Q: What does B2GP-PLYP-D3(BJ)//ωB97X-D3(BJ) give for F⁺ fragment ion production via e⁻ + PH2F → PH2 + F⁺ + 2e⁻ in the gas phase (remark: not checked against measurements)?
A: The thermochemical threshold at 0 K is 22.03 eV.

Task: estimate the ωB97M-V//ωB97X-D3(BJ) result for the gas-phase dissociative ionization e⁻ + SiMe2Et → SiMe2 + C2H5⁺ + 2 e⁻ (remark: not checked against measurements).
Answer: thermochemical threshold at 0 K 10.38 eV

Task: estimate the PBE0-D3(BJ)//ωB97X-D3(BJ) result for the gas-phase dissociative electron attachment e⁻ + ZrCl2Br2 → ZrCl2Br + Br⁻ (remark: not checked against measurements).
Answer: thermochemical threshold at 0 K 0.94 eV

Q: What does PBE0-D3(BJ)//ωB97X-D3(BJ) give for the gas-phase dissociative ionization e⁻ + InEt(hmds) → In(hmds) + C2H5⁺ + 2 e⁻ (hmds: bis(trimethylsilyl)amido) (remark: not checked against measurements)?
A: The thermochemical threshold at 0 K is 8.70 eV.

Task: estimate the B2GP-PLYP-D3(BJ)//ωB97X-D3(BJ) result for the gas-phase dissociative ionization e⁻ + ZnH(SMe) → Zn(SMe) + H⁺ + 2 e⁻ (remark: not checked against measurements).
Answer: thermochemical threshold at 0 K 16.78 eV

Q: What does B2GP-PLYP-D3(BJ)//ωB97X-D3(BJ) give for the gas-phase dissociative electron attachment e⁻ + Ti(NH2)(NMe2) → Ti(NH2) + NMe2⁻ (remark: not checked against measurements; a structure keeps a stray imaginary mode)?
A: The thermochemical threshold at 0 K is 3.15 eV.

Task: estimate the B2GP-PLYP-D3(BJ)//ωB97X-D3(BJ) result for the gas-phase dissociative ionization e⁻ + AlMe2(NMe3) → AlMe(NMe3)⁺ + CH3 + 2 e⁻ (remark: not checked against measurements).
Answer: thermochemical threshold at 0 K 8.15 eV

Q: What does ωB97M-V//ωB97X-D3(BJ) give for the gas-phase dissociative electron attachment e⁻ + ZrI → Zr + I⁻ (remark: not checked against measurements; a ground state's spin is unsure; an atom's spin-orbit lowering may be too small)?
A: The thermochemical threshold at 0 K is 0.19 eV.

Q: What does CCSD(T)//ωB97X-D3(BJ) give for the gas-phase dissociative ionization e⁻ + GaMe(NMe3) → Ga(NMe3)⁺ + CH3 + 2 e⁻ (remark: not checked against measurements)?
A: The thermochemical threshold at 0 K is 7.35 eV.

Q: What does r2SCAN-D4//ωB97X-D3(BJ) give for Cl⁺ fragment ion production via e⁻ + FeCl(CO) → Fe(CO) + Cl⁺ + 2e⁻ in the gas phase (remark: not checked against measurements; a ground state's spin is unsure)?
A: The thermochemical threshold at 0 K is 17.89 eV.

Task: estimate the ωB97M-V//ωB97X-D3(BJ) result for the gas-phase dissociative ionization e⁻ + AlMe3(PH3) → AlMe2(PH3) + CH3⁺ + 2 e⁻ (remark: not checked against measurements).
Answer: thermochemical threshold at 0 K 13.41 eV

Q: What does ωB97M-V//ωB97X-D3(BJ) give for the gas-phase ion-pair formation e⁻ + SiH3(NEt2) → SiH2(NEt2)⁺ + H⁻ + e⁻ (remark: not checked against measurements)?
A: The thermochemical threshold at 0 K is 9.07 eV.

Q: What does PBE0-D3(BJ)//ωB97X-D3(BJ) give for the gas-phase dissociative electron attachment e⁻ + Co(O)H → CoO⁻ + H (remark: not checked against measurements; a ground state's spin is unsure)?
A: The thermochemical threshold at 0 K is 0.90 eV.

Task: estimate the r2SCAN-D4//ωB97X-D3(BJ) result for the gas-phase dissociative electron attachment e⁻ + AlMe2(OMe) → AlMe(OMe)⁻ + CH3 (remark: not checked against measurements).
Answer: thermochemical threshold at 0 K 2.30 eV

Q: What does ωB97M-V//ωB97X-D3(BJ) give for the production of OH⁻ plus SnH3 by dissociative attachment of a free electron to vapor-phase SnH3(OH) (remark: not checked against measurements)?
A: The thermochemical threshold at 0 K is 2.12 eV.

Task: estimate the PBE0-D3(BJ)//ωB97X-D3(BJ) result for the gas-phase dissociative electron attachment e⁻ + HfCl4(AsH3) → HfCl4⁻ + AsH3 (remark: not checked against measurements).
Answer: thermochemical threshold at 0 K -0.80 eV

Task: estimate the CCSD(T)//ωB97X-D3(BJ) result for Br atom elimination from TiCl3Br upon gas-phase electron capture to leave the TiCl3⁻ anion (remark: not checked against measurements; some of this molecule's thresholds have a large triples correction).
Answer: thermochemical threshold at 0 K 1.34 eV

Task: estimate the ωB97M-V//ωB97X-D3(BJ) result for I atom elimination from GeF3I upon gas-phase electron capture to leave the GeF3⁻ anion (remark: not checked against measurements).
Answer: thermochemical threshold at 0 K -1.19 eV

Task: estimate the CCSD(T)//ωB97X-D3(BJ) result for the gas-phase dissociative ionization e⁻ + SFCl → SF⁺ + Cl + 2 e⁻ (remark: not checked against measurements).
Answer: thermochemical threshold at 0 K 12.85 eV

Task: estimate the ωB97M-V//ωB97X-D3(BJ) result for the gas-phase dissociative electron attachment e⁻ + TiEtCl2 → TiEtCl + Cl⁻ (remark: not checked against measurements).
Answer: thermochemical threshold at 0 K 1.19 eV

Q: What does ωB97M-V//ωB97X-D3(BJ) give for the gas-phase dissociative ionization e⁻ + Zr(MeCp)Me → Zr(MeCp) + CH3⁺ + 2 e⁻ (remark: not checked against measurements; a ground state's spin is unsure)?
A: The thermochemical threshold at 0 K is 12.88 eV.

Q: What does B2GP-PLYP-D3(BJ)//ωB97X-D3(BJ) give for the gas-phase ion-pair formation e⁻ + Hf(OMe)4(NHMe2) → Hf(OMe)3(NHMe2)⁺ + OCH3⁻ + e⁻ (remark: not checked against measurements)?
A: The thermochemical threshold at 0 K is 7.57 eV.

Q: What does B2GP-PLYP-D3(BJ)//ωB97X-D3(BJ) give for the gas-phase dissociative ionization e⁻ + HfCpBr → HfCp + Br⁺ + 2 e⁻ (remark: not checked against measurements; a ground state's spin is unsure; spin-contaminated)?
A: The thermochemical threshold at 0 K is 16.55 eV.

Q: What does r2SCAN-D4//ωB97X-D3(BJ) give for the gas-phase dissociative ionization e⁻ + MoO2Cl(OiPr) → MoO2(OiPr)⁺ + Cl + 2 e⁻ (remark: not checked against measurements)?
A: The thermochemical threshold at 0 K is 12.71 eV.

Q: What does PBE0-D3(BJ)//ωB97X-D3(BJ) give for the gas-phase ion-pair formation e⁻ + Mo(CO)4(PMe3) → Mo(CO)3(PMe3)⁻ + CO⁺ + e⁻ (remark: not checked against measurements)?
A: The thermochemical threshold at 0 K is 14.72 eV.

Q: What does CCSD(T)//ωB97X-D3(BJ) give for the gas-phase ion-pair formation e⁻ + C2H3 → CH2⁺ + CH⁻ + e⁻ (parent molecule: vinyl radical) (remark: not checked against measurements)?
A: The thermochemical threshold at 0 K is 16.13 eV.

Task: estimate the CCSD(T)//ωB97X-D3(BJ) result for the ion-pair process e⁻ + IrBr(CO)2 → [IrBr(CO)]⁻ + [CO]⁺ + e⁻ (gas phase) (remark: not checked against measurements).
Answer: thermochemical threshold at 0 K 13.14 eV

Q: What does r2SCAN-D4//ωB97X-D3(BJ) give for the gas-phase dissociative ionization e⁻ + Ni(EtCp)F → NiF⁺ + EtCp + 2 e⁻ (remark: not checked against measurements)?
A: The thermochemical threshold at 0 K is 13.01 eV.

Q: What does B2GP-PLYP-D3(BJ)//ωB97X-D3(BJ) give for the electron-induced dipolar dissociation of gaseous SnH(NH2) into H⁻ and Sn(NH2)⁺ (remark: not checked against measurements)?
A: The thermochemical threshold at 0 K is 8.66 eV.

Q: What does B2GP-PLYP-D3(BJ)//ωB97X-D3(BJ) give for the gas-phase dissociative electron attachment e⁻ + GaMe2(SMe) → GaMe2⁻ + SMe (remark: not checked against measurements)?
A: The thermochemical threshold at 0 K is 2.66 eV.

Task: estimate the ωB97M-V//ωB97X-D3(BJ) result for the gas-phase dissociative electron attachment e⁻ + n-C4F9 → 1-C4F8⁻ + F (parent molecule: nonafluorobutyl radical) (remark: not checked against measurements).
Answer: thermochemical threshold at 0 K 2.04 eV

Q: What does r2SCAN-D4//ωB97X-D3(BJ) give for the gas-phase dissociative electron attachment e⁻ + MnBr(CO)3 → Mn(CO)3⁻ + Br (remark: not checked against measurements; the double hybrid and the other functionals disagree; a ground state's spin is unsure)?
A: The thermochemical threshold at 0 K is 2.13 eV.